| compound | space group | system | functional | remark | result |
|---|---|---|---|---|---|
| orthorhombic Ge7C | Amm2 | - | PET-MAD-S 1.6 (machine-learned potential) | - | θ_D^el 340.6 K |
| tetradymite-type Sb2SeTe2 | - | +3.6% uniaxial deformation along [0001] | PBE+D3(BJ) | - | wavenumber of the lowest-lying optical phonon at the Brillouin zone centre (negative if imaginary) 46.64 1/cm |
| orthorhombic FePtPdNi | Pmmm | -3.6% equibiaxial strain in (001) | MACE-MPA-0 (machine-learned potential) | - | volume 13.2 A^3/atom |
| tetragonal TaSbSe5 | I4mm | - | MS2 | doubtful: it includes the strain energy of another functional's geometry | E_f 0.12 eV/atom |
| trigonal SnSi7C8 | P3m1 | - | DFT (PBE) | doubtful: it includes the strain energy of another functional's geometry | E_f -0.06 eV/atom |
| tetragonal TaV4Si3 | I4/mcm | - | PET-OMAD-S (machine-learned potential) | - | bulk modulus K 189 GPa |
| tetragonal SnSi4Ge5 | I-4m2 | -2.4% equibiaxial strain in (001) | DFT (PBE) | - | wavenumber of the lowest-lying optical phonon at the Brillouin zone centre (negative if imaginary) 49.27 1/cm |
| rhombohedral MnNiS2 | R-3m | - | MACE-MPA-0 (machine-learned potential) | without LO-TO splitting | highest-frequency Γ mode without LO–TO splitting 243 1/cm |